* interstitial O atom in the vicinity of the a-Al2O3/a-SiO2 interface, 2.0 Å from interface 1 in a-Al2O3, coordinated by 1 Al and 1 O in the +1 charge state and by 3 Al in the -2 charge state: HSE (remark: one site in one model; shallow levels aren't counted; includes a wider rearrangement of the stack; its depth differs with its charge) equilibrium charge state for E_F = E_VBM of a-Al2O3 1 e, charge state of lowest formation energy at the conduction band minimum of amorphous Al2O3 -2 e